amorphous indium gallium oxide with an atomic In:Ga ratio of 2:1, In atom (bonded to 6 O; 2.98 Å from the defect) at an O vacancy holding one H (charge +1; as H on metal; the missing O was bonded to 4 In; nearest metals In at 2.0 Å, In at 2.3 Å, In at 2.4 Å, In at 2.5 Å and In at 3.3 Å)
functional: r2SCAN meta-GGA
remark: not checked against measurements; a learned potential made the glass; includes a lasting rearrangement of the glass; without the cell's charged background, about 0.2 eV higher per unit of positive charge; with the core hole its sign may differ
initial-state In 1s binding-energy shift (relative to its element's mean in the defect-free film): -0.06 eV
initial-state In 1s binding-energy shift (relative to the same atom without the defect): 0.03 eV

amorphous indium zinc oxide with an atomic In:Zn ratio of 2:1, In atom (bonded to 6 O; 2.94 Å from the defect) at two interstitial H from a split H2 (charge 0; as one H on metal and a hydroxyl; the metals nearest to either H are Zn at 1.7 Å, In at 2.1 Å, In at 2.6 Å, In at 2.8 Å and In at 2.9 Å)
functional: r2SCAN meta-GGA
remark: not checked against measurements; a learned potential made the glass; with the core hole its sign may differ
initial-state In 1s binding-energy shift (relative to its element's mean in the defect-free film): -0.12 eV
initial-state In 1s binding-energy shift (relative to the same atom without the defect): 0.28 eV

amorphous multicomponent oxide with In, Ga and Zn cations in a mole ratio of 10:1:1, In atom (bonded to 5 O; 3.46 Å from the defect) at an O vacancy (charge +2; the missing O was bonded to 3 In and 1 Ga; nearest metals Ga at 2.0 Å, In at 2.3 Å, In at 2.4 Å, In at 2.9 Å and In at 3.5 Å)
functional: r2SCAN meta-GGA
remark: not checked against measurements; a learned potential made the glass; includes a lasting rearrangement of the glass; without the cell's charged background, about 0.2 eV higher per unit of positive charge; with the core hole its sign may differ
initial-state In 1s binding-energy shift (relative to its element's mean in the defect-free film): -0.21 eV
initial-state In 1s binding-energy shift (relative to the same atom without the defect): -0.14 eV

amorphous indium gallium oxide with an atomic In:Ga ratio of 3:1, In atom (bonded to 5 O; 3.48 Å from the defect) at interstitial H (charge -1; as a hydroxyl; nearest metals In at 2.4 Å, In at 2.6 Å, In at 2.8 Å, In at 2.8 Å and In at 3.5 Å)
functional: r2SCAN meta-GGA
remark: not checked against measurements; a learned potential made the glass; it may ionize in a larger cell; metals trap two of the electrons, and in HSE06 such forms are almost never as stable as charge +1; includes a lasting rearrangement of the glass; without the cell's charged background, about 0.2 eV higher per unit of positive charge; with the core hole its sign may differ
initial-state In 1s binding-energy shift (relative to its element's mean in the defect-free film): 0.17 eV
initial-state In 1s binding-energy shift (relative to the same atom without the defect): -0.22 eV